Computed values

We ran DFT (r2SCAN) on NdSm2Ta3O12 (space group P2/c) and found that its total (electronic + ionic) dielectric constant is 15.1. When the (001) surface of La3GaC (space group Pnma) is calculated with DFT (r2SCAN), the workfunction is 2.09 eV. When a (110)-oriented LaRu2Si surface (space group Cmcm, orthorhombic) is calculated with RPBE (remark: on (110), next to La and Ru), the DFT-RPBE N2 dissociation barrier starting from the gas-phase molecule is 0.35 eV, the ΔE‡(N2* dissociation, RPBE) is 1.15 eV, the RPBE energy of the N2 dissociation transition state relative to the gas-phase molecule and clean surface is 0.35 eV and the dissociative chemisorption energy of N2 with fragments on neighbouring sites at the RPBE level is -0.01 eV. We ran r²SCAN+rVV10 on SiTe2 (space group Fdd2, orthorhombic) and found that its shear modulus G is 11 GPa and its Young's modulus is 28 GPa. When Sc2Te3 (space group C2/c) is calculated with DFT (r2SCAN), the calculated Eg^dir is 1.14 eV. We ran r²SCAN+U+rVV10 on Co3O4 (space group C2/m) and found that its density ρ is 5.54 g/cm3, its decomposition energy (negative if stable) is 238 meV per atom and its D(EF) is 0.23 per eV per atom. As measured, Co3O4 (Fd-3m) has a density of 6.073 g/cm³. When PbCdO2 (space group C2/c) is calculated with G₀W₀@r²SCAN (with r²SCAN's spin-orbit coupling added), the calculated direct QP gap (G₀W₀+SOC) is 2.61 eV and the calculated energy difference between the lowest direct and fundamental quasiparticle gaps (G₀W₀ including spin–orbit coupling) is 0.00 eV. We ran r²SCAN+rVV10 on In2TiO5 (space group Pnma, orthorhombic) and found that its average volume per atom is 11.8 Å³ per atom. When TaNi6Te2 (space group Cmmm, orthorhombic) is calculated with DFT (r2SCAN), the average volume per atom is 14.9 Å³ per atom. We ran r²SCAN+rVV10 on the (001) surface of Rb2AgVTe4 (space group Fddd) and found that its VBM depth below vacuum is 4.14 eV. We ran r²SCAN, against HSE06's band edges on Ge on As's site in Cs3Ta2As4O12Cl (space group C2/m) and found that its donor level below the CBM is 1.93 eV, its depth of the defect's deepest level from the nearer band edge is 1.93 eV and its acceptor ionization energy is 2.15 eV. We ran hybrid DFT (HSE06) on Pb15RhS32 (space group P1, triclinic) and found that its average volume per atom is 23.9 Å³ per atom. We ran hybrid DFT (HSE06) on CaS (space group P63/mmc) and found that its calculated band-gap energy is 3.39 eV. As measured, CaS (Fm-3m) has a band gap of 4.4 eV (indirect). When a (010)-oriented BSI surface (space group Pca21, orthorhombic) is calculated with r²SCAN+rVV10, the surface energy σ is 0.17 J/m2. When Zr8Ru2N5 (space group P-3m1, trigonal) is calculated with DFT (r2SCAN) (remark: the magnetic order is undecided), the maximum local magnetic moment is 0.17 μB, the μ0M is 0.02 T, the absolute value of the spin polarization at EF is 3 % and the min(E_non-FM) − EFM is 0.0 meV per magnetic atom. We ran DFT (r2SCAN) on Nb29N50 (space group Amm2, orthorhombic) (remark: the magnetic order is undecided) and found that its maximum local magnetic moment is 0.56 μB, its μ0M is 0.04 T and its absolute value of the spin polarization at EF is 28 %. We ran hybrid DFT (HSE06) on Mg5Re2N8 (space group Pm, monoclinic) and found that its calculated Eg^dir is 3.57 eV. When neutral V_Ga in HfAuGa (space group P-6m2, hexagonal) (Ga-rich) is calculated with DFT (r2SCAN), the energy of formation is 2.33 eV. When VB3 (space group P63/mmc, hexagonal) is calculated with DFT (r2SCAN), the total magnetic moment per atom is 0.00 μ_B/atom. When Y3BiO6 (space group P-1, triclinic) is calculated with DFT (r2SCAN), the heat of formation is -3.15 eV atom⁻¹. When CaV2O6 (space group I4/mmm, tetragonal) is calculated with r²SCAN+rVV10, the shear modulus G is 40 GPa and the Young's modulus is 98 GPa. We ran r²SCAN+rVV10 on BaYSnP3 (space group Cmcm, orthorhombic) and found that its heat of formation is -1.04 eV atom⁻¹. We ran DFT (r2SCAN) on the (100) surface of NiCoN (space group P4/mmm) and found that its surface energy σ is 1.46 J/m2. When Ni5Zn3In2 (space group C2/m, monoclinic) is calculated with DFT (r2SCAN), the average volume per atom is 13.1 Å³ per atom. We ran hybrid DFT (HSE06) on Be2Si2SbAs3 (space group Pmma, orthorhombic) and found that its calculated Eg^dir is 0.19 eV and its calculated Eg (with SOC) is 0.15 eV. We ran DFT (r2SCAN) on Hf2BTe MAX phase and found that its shear modulus G is 94 GPa and its Young's modulus is 226 GPa. When Ba2BiInS5 (space group Pnma, orthorhombic) is calculated with r²SCAN+rVV10, the total magnetic moment per atom is 0.00 μ_B/atom. When CsNdTe2 (space group R-3m, rhombohedral) is calculated with hybrid DFT (HSE06) (remark: 4f levels left out), the calculated band-gap energy is 1.95 eV. We ran DFT (r2SCAN) on Tl2Ge4O9 (space group P63/m, hexagonal) and found that its total magnetic moment per atom is 0.00 μ_B/atom. When a (01-3)-oriented LiZn4AuSi4F30 surface (space group P1, triclinic) is calculated with r²SCAN+rVV10, the χ (semilocal DFT) is 8.26 eV and the depth of the valence band maximum below the vacuum level in semilocal DFT is 10.36 eV. We ran DD-r²SCANH with spin-orbit coupling on CsKPbTiO4 (space group R3) and found that its calculated band-gap energy is 6.40 eV. We ran DFT (r2SCAN) on YFe11Al (space group P4/nmm, tetragonal) and found that its bulk elastic modulus is 119 GPa.